free-standing (001) slab of tetragonal (P42/nmc) ZrO2 with 6 cation layers, Miller indices referred to a 3.6 × 3.6 × 5.2 Å cell, 2 H2O adsorbed per 26 Å² surface cell on each side | LDA on r²SCAN+rVV10 geometries (remark: not checked against measurements; the film left that phase as it relaxed, and what it became depends on the search; sensitive to the arrangement of H) | abs. face-to-face vacuum-level offset 0.00 eV
a free-standing (100) film of 6 cation layers cut from non-polar orthorhombic (Pbcn) HfO2, indexed on a 4.9 × 5.7 × 5.2 Å cell, with 1 H2O taken up on each face per 30 Å² cell | r²SCAN+rVV10 (remark: not checked against measurements; sensitive to the arrangement of H) | abs. face-to-face vacuum-level offset 0.00 eV | ionisation potential shift relative to the clean slab (measured from the bulk valence band maximum, averaged over the two faces) -0.61 eV
unsupported (001) nanosheet comprising 6 cationic layers of m-Hf0.5Zr0.5O2 (P21/c), 3 H2O adsorbed on each side of the slab per 27 Å² cell, alternating Hf and Zr cation planes | LDA on r²SCAN+rVV10 geometries (remark: not checked against measurements; some molecules are loosely bound and turn easily; sensitive to the arrangement of H) | abs. face-to-face vacuum-level offset 0.19 eV
freestanding rutile-type TiO2 (P42/mnm) nanosheet with (101) faces and a thickness of 6 cation layers, 2×1 supercell, 3 H2O adsorbed on each surface per 50 Å² cell | PBEsol on r²SCAN+rVV10 geometries (remark: not checked against measurements; sensitive to the arrangement of H) | abs. face-to-face vacuum-level offset 0.07 eV
a free-standing (001) film of 6 cation layers cut from θ (C2/m) Al2O3, indexed on a 11.8 × 2.9 × 5.6 Å cell, 2×1 cell, with 1 H2O taken up on each face per 34 Å² cell | r²SCAN on r²SCAN+rVV10 geometries (remark: not checked against measurements; sensitive to the arrangement of H) | abs. face-to-face vacuum-level offset 0.00 eV
freestanding rutile-type SnO2 (P42/mnm) nanosheet with (101) faces and a thickness of 6 cation layers, 3 HF adsorbed on each surface per 27 Å² cell | PBEsol on r²SCAN+rVV10 geometries (remark: not checked against measurements; some molecules are loosely bound and turn easily; sensitive to the arrangement of H) | abs. face-to-face vacuum-level offset 0.00 eV
freestanding corundum-type Ga2O3 (α phase, R-3c) nanosheet with (0001) faces and a thickness of 6 cation layers, Miller indices referred to a 5.0 × 5.0 × 13.4 Å cell, 1 H2O adsorbed per 22 Å² surface cell on each side | r²SCAN on r²SCAN+rVV10 geometries (remark: not checked against measurements; sensitive to the arrangement of H) | abs. face-to-face vacuum-level offset 0.01 eV